{"formula": "CoCu2O5Si", "sg": "C2/c, no. 15", "xc": "r2SCAN+U", "density [g/cm³]": 5.12, "energy above competing phases [meV/atom]": 228}
{"formula": "Nb2O11Sb4", "sg": "P-1, no. 2", "xc": "DFT-r2SCAN", "density [g/cm³]": 5.56, "energy above competing phases [meV/atom]": 42, "cohesive energy [eV/atom]": 5.19}
{"formula": "V3Zn2N", "sg": "P4132", "xc": "DFT-r2SCAN", "density [g/cm³]": 7.13, "energy above competing phases [meV/atom]": -40, "cohesive energy [eV/atom]": 4.27, "states at Fermi level [per eV per atom]": 0.27}
{"formula": "NiSiZr2", "sg": "P21/m, no. 11", "xc": "DFT-r2SCAN", "density [g/cm³]": 6.40, "energy above competing phases [meV/atom]": 47, "cohesive energy [eV/atom]": 5.89, "states at Fermi level [per eV per atom]": 0.80}
{"formula": "GeIr3La4", "sg": "Pmm2, no. 25", "xc": "DFT-r2SCAN", "density [g/cm³]": 10.10, "energy above competing phases [meV/atom]": 53, "cohesive energy [eV/atom]": 5.92, "states at Fermi level [per eV per atom]": 0.51}
{"formula": "Al3N4Sc", "sg": "Pmn21, no. 31", "xc": "DFT-r2SCAN", "density [g/cm³]": 3.35, "energy above competing phases [meV/atom]": 112, "cohesive energy [eV/atom]": 5.90}
{"formula": "S6Sc3Tm2", "sg": "C2/m, no. 12", "xc": "DFT-r2SCAN", "density [g/cm³]": 4.99, "energy above competing phases [meV/atom]": -4, "states at Fermi level [per eV per atom]": 0.42}
{"formula": "ScGeSi", "sg": "Cmcm", "xc": "DFT-r2SCAN", "density [g/cm³]": 4.55, "energy above competing phases [meV/atom]": 52, "states at Fermi level [per eV per atom]": 0.34}